Calculated properties

Within revPBE, C substituting for N in ZrN (P63/mmc) (25% C) is found to have a density of states within about 0.4 eV of the Fermi level of 0.280 states/eV per atom.
Within DFT-PBEsol, a neutral Si vacancy (site 5 of 10) in SnGeSi14 (Cm) (32-atom cell, from the pure elements) is found to have a defect formation energy of 1.90 eV.
Within optB86b-vdW+U, substitutional vanadium on the Zr site (site 2 of 2) in Zr2GeSiO8 (I-4, tetragonal) (1 in 4) is found to have a net spin moment of the cell of 1 μB and a largest spin moment on one atom of 1.026 μB.
The Si(Ni)⁰ defect in NiSi3P4 (Fmm2, orthorhombic) (under +0.75% of biaxial strain in the (110) plane, 32-atom cell, from the pure elements) was studied in DFT-PBEsol, where its defect formation energy equals 3.57 eV.
Within PBE+D3(BJ), MgSbSe3 (R-3, rhombohedral) is found to have a lattice constant a of 6.646 Å, a lattice constant c of 20.23 Å, a density of 4.931 g/cm³, a mean distance to the nearest neighbour of 2.561 Å and a mean spacing of the layers of 6.742 Å.
The (11-20) surface of wurtzite HgSe (8.9 Å film) was studied in SCAN, where its ionization energy equals 5.62 eV. As measured, HgSe (F-43m) has an ionisation energy of 5.8 eV (photoelectric threshold).
The (10-10) surface of delta-AuSn (P63/mmc) (11.3 Å film) was studied in DFT (LDA), where its work function equals 4.45 eV.
Within PBE+D3(BJ), SnPtSSe3 (P3m1, trigonal) is found to have a lattice constant a of 3.769 Å and a lattice constant c of 10.64 Å.
The (001) surface of beta-TaNO (P21/c, monoclinic) (5.2 Å film) was studied in PBE0@PBE, where its calculated band gap equals 3.74 eV. Experimentally, bulk TaNO (P21/c) has a band gap of 2.5 eV.
Within DFT-PBEsol, Ag2Cu3Al5 (C2/m, monoclinic) is found to have a shortest distance between two atoms of 2.418 Å.
Within r2SCAN+rVV10, PtOSe (P3m1, trigonal) is found to have a shear modulus (Hill average) of 50.44 GPa, a Young's modulus (Hill average) of 127.8 GPa, an elastic constant C11 of 248.3 GPa, an elastic constant C12 of 84.17 GPa, an elastic constant C13 of 54.31 GPa and an elastic constant C33 of 80.71 GPa.
InGaSSe (R3m, rhombohedral) was studied in PBE+D3(BJ), where its elastic constant C13 equals 11.65 GPa, its elastic constant C33 equals 36.93 GPa, its elastic constant C44 equals 11.58 GPa and its Poisson's ratio (Hill average) equals 0.243.
The (100) surface of Ga2AlAsSb2 (Imm2, orthorhombic) (4.3 Å film) was studied in DFT-PBE, where its ionization energy equals 4.91 eV.
rhombohedral BiI3 (R-3, rhombohedral) was studied in PBE+D3(BJ), where its hole mass (harmonic mean over directions) equals 1.104 m_e.
A nanosheet of Ga4TeSe3 (P2/m, monoclinic) (1 layer) was studied in SevenNet-0+D3(BJ) (machine-learned potential), where its energy of formation equals -0.45 eV/atom.
Within DFT-PBE, a nanosheet of NbWS4 (Cm, monoclinic) (1 layer) is found to have a density of states within about 0.2 eV of the Fermi level of 0.479 states/eV per atom.